- RuCoNiAl3 (space group P4mm, #99), biaxial ε_∥ = +1%, (001) plane: MS-B86bl theoretical bandgap 0.00 eV
- FeRh3Al2 (space group P4/mmm, #123): SevenNet-l3i5 (machine-learned potential) minimum optical phonon frequency ω_min at the Γ point (imaginary modes negative) 86.76 cm^-1
- RbCuSe (space group I4/mmm): MACE-MPA-0 (machine-learned potential) volume 36.6 A^3/atom
- GeS2 (space group I-42d), -1.2% uniaxial strain along [110]: MACE-MPA-0 (machine-learned potential) energy relative to the unstrained structure 0.244 meV per atom, longitudinal stress in uniaxial tension (+) or compression (−) -0.259 GPa